Formula & Symmetry & System & Functional & Remark & Average distance from the As site to its 4 nearest neighbors [Å] \\
\hline
GaAlAs$_{2}$ & Cm, monoclinic & - & r²SCAN & - & 2.457 \\
Zn$_{3}$As$_{2}$O$_{8}$ & C2/c, monoclinic & - & GGA-PBE & - & 1.733 \\
In$_{2}$GaAs$_{3}$ & Cc, monoclinic & - & GGA-PBE & - & 2.618 \\
ScAsO$_{4}$ & I$\bar{4}$, tetragonal & on the lattice of ScPO4 & GGA-PBEsol & doubtful & 1.697 \\
InGa$_{2}$Al$_{3}$As$_{6}$ & Pm, monoclinic & - & GGA-PBEsol & - & 2.487 \\
InGa$_{3}$Al$_{2}$As$_{6}$ & Cm, monoclinic & - & r²SCAN & - & 2.489 \\
BeMnAsCl & Cm, monoclinic & - & rev-vdW-DF2 & - & 2.353 \\
In4AlAs3Sb2 & Cm & - & GGA-PBEsol & - & 2.614 \\
NiAsS$_{3}$ & C2/m, monoclinic & - & rev-vdW-DF2 & - & 2.498 \\
α-AlAsO$_{4}$ & - & - & GGA-PBEsol & doubtful & 1.697 \\
Pb$_{3}$As$_{2}$O$_{8}$ & C2, monoclinic & - & r²SCAN & - & 1.706 \\
Ga$_{5}$AlAs$_{6}$ & Pm, monoclinic & - & GGA-PBEsol & - & 2.454 \\